Task: estimate the DFT-HSE06 result for triclinic C<sub>12</sub>H<sub>33</sub>F<sub>12</sub>N<sub>6</sub>NaO<sub>12</sub>Si<sub>2</sub> (space group P-1).
Answer: calculated VBM–CBM gap 6.24 eV

Task: estimate the r2SCAN+U result for monoclinic Li<sub>4</sub>MnFeO<sub>6</sub> (space group C2).
Answer: n-type DOS effective mass 5.5 m_e, N<sub>c</sub> at 300 K 3.2e+20 cm^-3, spacing of the two lowest conduction bands in the spin channel of the CBM 1.19 eV, hole effective mass m<sub>h</sub>* 3.1 m_e, hole DOS mass m<sub>dh</sub> 5.6 m_e and valence band effective density of states N<sub>v</sub> at 300 K 3.3e+20 cm^-3

Task: estimate the r2SCAN+rVV10 result for tetragonal In<sub>4</sub>GeSb<sub>2</sub>Te (space group I-42m).
Answer: ratio of bulk to shear moduli (K/G) 2.12, compressional wave velocity 3.64 km/s, v<sub>t</sub> 1.96 km/s, Debye-averaged speed of sound 2.19 km/s, Debye temperature T<sub>D</sub> 202 K and κ<sub>min</sub> 0.40 W/(m·K)

Q: What does DFT-r2SCAN give for tetragonal Ca<sub>2</sub>HfPt<sub>4</sub>Ga<sub>3</sub> (space group P-4m2)?
A: The Hf 5d electron count per atom (filled states) is 3.0, the Hf 5d-band center vs. E<sub>F</sub> (occupied states) is -3.06 eV, the Pt 5d electron count per atom (filled states) is 9.0, the Pt 5d-band center vs. E<sub>F</sub> (occupied states) is -3.87 eV, the Ga 4s electron count per atom (filled states) is 1.3 and the Ga 4s-band center vs. E<sub>F</sub> (occupied states) is -7.01 eV.